beta-GaSe
functional: r2SCAN
calculated Kane energy at the minimum direct band gap: 2.99 eV

Mg2Al7O (R-3m, no. 166), spin-orbit: if heavy
functional: r2SCAN
electrical resistivity due to phonon scattering at 300 K in the direction of highest conductivity (r²SCAN plus any spin-orbit coupling correction): 5.10 uOhm cm
resistivity anisotropy ρ_max/ρ_min (r2SCAN, with any spin-orbit correction): 10.45
Ziman resistivity ρe-ph at T = 77 K (r²SCAN plus SOC correction, if any): 0.76 uOhm cm
r2SCAN phonon-limited temperature coefficient of resistivity α at 300 K with any correction for spin-orbit coupling: 0.394 % per K
electron transport relaxation time τtr at 300 K (Drude model, r2SCAN, incl. any SOC correction): 12.5 fs
unscreened plasma frequency (r2SCAN, spin-orbit corrected where applicable): 7.32 eV

Fe3Ni (P4/mmm, no. 123)
functional: r2SCAN
largest local moment: 3.02 μB
saturation magnetic polarisation Js: 2.33 T
absolute value of the spin polarization at EF: 64 %
lowest energy among non-FM spin configurations, referenced to FM: 53 meV per magnetic atom

Ba3LaAgMn2O9 (P321, no. 150)
functional: r2SCAN
largest local moment: 2.50 μB
saturation magnetic polarisation Js: 0.00 T
lowest energy among non-FM spin configurations, referenced to FM: -9 meV per magnetic atom

LiCuSc2O2Se2 (P-4m2, no. 115), temperature: 600, bands: hse06, doping: 21
functional: Boltzmann transport at a constant relaxation time (r2SCAN's bands fitted to HSE06's, without spin-orbit coupling)
n-type Seebeck coefficient S (CRTA, n = 10²¹ cm⁻³, T = 600 K): -142 μV K⁻¹
electron transport effective mass at 600 K and a carrier density of 10²¹ cm⁻³: 1.42 m₀
Fermi surface complexity factor at an electron concentration of 10²¹ cm⁻³ and 600 K: 2.8
maximum n-type power factor at 600 K (τ = 10 fs): 40.2 μW/(cm K²)
maximum n-type power factor along the best axis at 600 K (τ = 10 fs): 50.0 μW/(cm K²)
best-to-worst-axis S²σ ratio at 600 K, at the electron concentration that maximises the best-axis S²σ: 1.5

Nb2ON2F (I4/mmm, no. 139)
functional: r2SCAN
elastic shear modulus: 133 GPa
E: 339 GPa

TaVO5 (Pnma, no. 62)
functional: r2SCAN
magnetic moment: 0.00 μB/atom

WSeS (P-6m2)
functional: r2SCAN+rVV10
volume per atom: 19.4 Å³ per atom